DFT results

Compound, Space group, Case, Functional, Remark, Result
Mn2PtGa, "Pmmm, #47", "under uniaxial strain of +2% in the [010] direction, other dimensions fixed", DFT-PBEsol, -, DOS within ~0.4 eV of E_F 0.785 states/eV per atom; maximum site-projected spin moment 3.131 μ_B; strain energy 3.406 meV/atom; applied uniaxial stress (σ > 0 for tension) 4.259 GPa
ZrPt3Se5Te3, "P3m1, #156", -, DFT (LDA), "doubtful: the average over energy may be far from the value at the Fermi level itself, and can even change the other way", DOS within ~0.4 eV of E_F 0.341 states/eV per atom
spinel iron indium sulfide, -, uniaxially strained by +1.2% along [001], DFT-PBEsol, -, DOS within ~0.4 eV of E_F 0.379 states/eV per atom; spin polarization around the Fermi energy -91.43 %; maximum site-projected spin moment 3.061 μ_B; strain energy 0.645 meV/atom; applied uniaxial stress (σ > 0 for tension) 0.829 GPa
ZrNbO4, "P2_1/m, #11", under 6 GPa, DFT-PBEsol, doubtful, DOS within ~0.4 eV of E_F 0.550 states/eV per atom